Calculated properties

When the reaction O-H* + Ru(tmm)(CO)3 → O-Ru(CO)3(tmm·H)* (Ru(tmm)(CO)3 = tricarbonyl(trimethylenemethane)ruthenium) at a full inhibitor layer of butylphosphonic acid (bound by BuPO3H2 + OH* → PC4H10O3* + H2O; 5.4 per nm²), less one molecule per cell, on a-Al₂O₃ with a surface OH coverage of 7.2 per nm² (supercell area of 1.11 nm²) is calculated with ωB97M-V//r2SCAN+rVV10 (remark: not checked against measurements; from a constrained structure, not a true saddle; one patch of a glass that a learned potential made; the reference layer relaxed to a lower form; the slab has a lower form), the TS energy relative to separated reactants is 6.72 eV, the surface reaction barrier starting from the adsorbed state is 7.37 eV and the ETS(inhibited) − ETS(uninhibited), each at its best site is 6.08 eV.

When SiCl₃CH₃ adsorbed at the (011) face of IrSi with Si termination (axis convention b < a < c) is calculated with optB88-vdW//rev-vdW-DF2 (remark: the same calculation in rev-vdW-DF2 missed its lab check), the adsorbate binding energy (negative = attractive) is -0.58 eV and the formation energy with CH₄(g), SiH₄(g), HCl(g) and H₂(g) as reference species is -3.04 eV.